Computed values

BiAgCa (P-6m2) by PET-OMat-S (machine-learned potential) (remark: without LO-TO splitting) -> maximum zone-center phonon frequency (no LO-TO splitting) 163 cm^-1
KNaZnO2 (C2/m) by MACE-MPA-0 (machine-learned potential) (remark: without LO-TO splitting) -> maximum zone-center phonon frequency (no LO-TO splitting) 486 cm^-1
Al3Pd2Hf3 (P-62m) by PET-MAD-S 1.6 (machine-learned potential) (remark: without LO-TO splitting) -> maximum zone-center phonon frequency (no LO-TO splitting) 307 cm^-1
CaBaSbH (P6_3mc) by optB88-vdW (remark: without LO-TO splitting) -> maximum zone-center phonon frequency (no LO-TO splitting) 991 cm^-1
ZrMo5VN7 (R3m) by MACE-MPA-0 (machine-learned potential) (remark: without LO-TO splitting) -> maximum zone-center phonon frequency (no LO-TO splitting) 489 cm^-1
Cu2Nb5 (I4/mmm) by PET-OMat-S (machine-learned potential) (remark: without LO-TO splitting) -> maximum zone-center phonon frequency (no LO-TO splitting) 222 cm^-1
GaScAg4B2S8 (C2) by MACE-MPA-0 (machine-learned potential) (remark: without LO-TO splitting) -> maximum zone-center phonon frequency (no LO-TO splitting) 575 cm^-1
AlMo5 (Cmmm) by DFT (PBEsol) (remark: without LO-TO splitting) -> maximum zone-center phonon frequency (no LO-TO splitting) 322 cm^-1